crystal, symmetry, theory, magnetic moment per atom [μB/atom]
ZnBe3Mo4N8, R3m, DFT-PBEsol, 0.00
TaAgCa2O6, "P2_1/m, #11", DFT (r2SCAN), 0.00
CrCoO4H2, "R-3m, #166", r²SCAN+U, 0.00
Ti2O3, "Im-3m, #229", DFT (r2SCAN), 0.00
GeTeS, "C2/c, #15", r²SCAN+rVV10, 0.00
CrP2N5, "P2_1/c, #14", r²SCAN+rVV10, 0.00
SnCa4O5, "P4/n, #85", DFT (r2SCAN), 0.00
Sn4Ba3Ge2, "P-3m1, #164", DFT (r2SCAN), 0.00
NiIn2Sb3, P63/mmc, r²SCAN+rVV10, 0.00
Ga5Ca4As, "Pm, #6", DFT (r2SCAN), 0.00
Mn2CoB, C2/m, DFT (r2SCAN), 0.00
RuNb2O5, P-1, DFT (r2SCAN), 0.00